Simulation summary

Compound	Space group	System	Functional	Remark	Oxygen-17 hyperfine interaction tensor eigenvalue closest to zero [MHz]	Intermediate-magnitude principal value of the ¹⁷O hyperfine tensor [MHz]	¹⁷O A-tensor eigenvalue of largest magnitude [MHz]	Core-polarization contribution to the ¹⁷O isotropic hyperfine coupling constant [MHz]
corundum (aluminium oxide)	-	Y_Al-Y_Al pair, charge +1, spin 1/2, about C1 symmetry, nucleus: O with 2 Al at 1.87 to 1.95 Å and 2 Y at 2.13 to 2.24 Å, 2.23 Å from the atom with the most spin	HSE06	-	-10.7	-11.3	-157	40.5
magnesia	Fm-3m, no. 225	Ti_Mg-Ga_Mg pair, charge 0, spin 1/2, about C2v symmetry, nucleus: O with 5 Mg at 2.09 to 2.13 Å and 1 Ti at 2.34 Å, 2.34 Å from the atom with the most spin, mean of 2 alike	HSE06	this charge is never the stable one	-0.72	0.83	1.28	-0.14